Calculated properties

formula	space group	system	functional	ΔE vs. the undeformed cell [meV/atom]	average of the two in-plane principal stresses (tension taken as positive) [GPa]
Cu2HgGeS2Te2	Fmm2	-0.8% biaxial strain in the (010) plane	PET-OMat-S (machine-learned potential)	1.049	-0.809
SrO2	C2/c	-2.25% biaxial strain in the (001) plane	r2SCAN	7.262	-3.287